compound, space group, system, functional, remark, result
Ti2N, P42/mnm, "V_Ti–F complex, fluorine with 5 Ti and 2 N in its coordination shell", r²SCAN, not checked against measurements, "binding energy of interstitial F to the vacancy (positive if they attract, without zero-point energy) 1.30 eV; binding energy of interstitial F to the vacancy (positive if they attract, with zero-point energy) 1.31 eV"
CoSi, P213, "V_Co–F complex, F coordinated by 1 Si", r²SCAN+rVV10 on rescaled r²SCAN geometries, not checked against measurements, "binding energy of interstitial F to the vacancy (positive if they attract, without zero-point energy) 2.97 eV; binding energy of interstitial F to the vacancy (positive if they attract, with zero-point energy from r2SCAN) 2.99 eV"
Mo3Si, Pm-3n, "V_Mo–F complex, fluorine with 3 Mo and 3 Si in its coordination shell", PBEsol on rescaled r²SCAN geometries, not checked against measurements, "binding energy of interstitial F to the vacancy (positive if they attract, without zero-point energy) 3.40 eV; binding energy of interstitial F to the vacancy (positive if they attract, with zero-point energy from r2SCAN) 3.42 eV"
AlNi, Pm-3m, "V_Ni–F complex, F coordinated by 2 Al", PBEsol on rescaled r²SCAN geometries, not checked against measurements, "binding energy of interstitial F to the vacancy (positive if they attract, without zero-point energy) 2.11 eV; binding energy of interstitial F to the vacancy (positive if they attract, with zero-point energy from r2SCAN) 2.13 eV"
Al2Au, Fm-3m, "V_Au–F complex, F coordinated by 2 Al", PBEsol on rescaled r²SCAN geometries, not checked against measurements, "binding energy of interstitial F to the vacancy (positive if they attract, without zero-point energy) 1.78 eV; binding energy of interstitial F to the vacancy (positive if they attract, with zero-point energy from r2SCAN) 1.79 eV"
Al3Nb, I4/mmm, "V_Nb–F complex, F coordinated by 2 Al", PBEsol on rescaled r²SCAN geometries, not checked against measurements, "binding energy of interstitial F to the vacancy (positive if they attract, without zero-point energy) 2.40 eV; binding energy of interstitial F to the vacancy (positive if they attract, with zero-point energy from r2SCAN) 2.42 eV"
Ni2Si, Pnma, "V_Si–F complex, F coordinated by 10 Ni", RPBE on rescaled r²SCAN geometries, not checked against measurements, "binding energy of interstitial F to the vacancy (positive if they attract, without zero-point energy) 1.87 eV; binding energy of interstitial F to the vacancy (positive if they attract, with zero-point energy from r2SCAN) 1.91 eV"
W, Im-3m, "F trapped at a vacancy, F next to 5 W", r²SCAN, not checked against measurements, "binding energy of interstitial F to the vacancy (positive if they attract, without zero-point energy) 4.21 eV; binding energy of interstitial F to the vacancy (positive if they attract, with zero-point energy) 4.26 eV"
Ir, Fm-3m, "bound vacancy–fluorine pair, F coordinated by 9 Ir", r²SCAN+rVV10 on rescaled r²SCAN geometries, not checked against measurements, "binding energy of interstitial F to the vacancy (positive if they attract, without zero-point energy) 4.13 eV; binding energy of interstitial F to the vacancy (positive if they attract, with zero-point energy from r2SCAN) 4.18 eV"
AlNi3, Pm-3m, "V_Al–F complex, 1 Al and 2 Ni neighbouring F, after migration of one Ni from its own sublattice to that of Al", RPBE on rescaled r²SCAN geometries, "not checked against measurements; run without spin, though r2SCAN would give the crystal moments", "binding energy of interstitial F to the vacancy (positive if they attract, without zero-point energy) 2.44 eV; binding energy of interstitial F to the vacancy (positive if they attract, with zero-point energy from r2SCAN) 2.48 eV"
Ni, Fm-3m, "F trapped at a vacancy, ferromagnetic, F next to 9 Ni", PBEsol on rescaled RPBE geometries, not checked against measurements, "binding energy of interstitial F to the vacancy (positive if they attract, without zero-point energy) 2.79 eV; binding energy of interstitial F to the vacancy (positive if they attract, with zero-point energy from RPBE) 2.84 eV"
AlIr, Pm-3m, "V_Ir–F complex, F coordinated by 6 Al", r²SCAN, "not checked against measurements; the real crystal is probably full of vacancies, unlike this ideal one", "binding energy of interstitial F to the vacancy (positive if they attract, without zero-point energy) 3.47 eV; binding energy of interstitial F to the vacancy (positive if they attract, with zero-point energy) 3.51 eV"
Ni3Si, Pm-3m, "F trapped at a vacancy of Si, F next to 12 Ni", RPBE on rescaled r²SCAN geometries, not checked against measurements, "binding energy of interstitial F to the vacancy (positive if they attract, without zero-point energy) 2.68 eV"